When a Ga atom (bonded to 4 O; to 5 O without the defect; 3.06 Å from the defect) at an O vacancy (charge +2; the missing O was bonded to 1 In and 2 Ga; nearest metals Ga at 2.1 Å, Ga at 2.3 Å, In at 2.4 Å, Ga at 3.1 Å and Ga at 3.2 Å) in amorphous In-Ga oxide (In:Ga = 1:5) is calculated with DFT-r2SCAN (remark: such values missed their lab check; a learned potential made the glass; includes a lasting rearrangement of the glass), the ⁷¹Ga NMR quadrupolar coupling parameter C_Q is 16.1 MHz and the quadrupole asymmetry parameter η is 0.79. When a Ga atom (bonded to 4 O at 1.83 to 1.88 Å) in amorphous gallium-zinc oxide (5:1 Ga:Zn) (undefected host, quenched structure no. 3) is calculated with LAK on r2SCAN geometries (remark: such values missed their lab check; a learned potential made the glass), the ⁷¹Ga NMR quadrupolar coupling parameter C_Q is 11.7 MHz.